PBEsol predicts that CoPd2 (C2/m) (spins ferromagnetic) has a bulk elastic modulus of 205 GPa.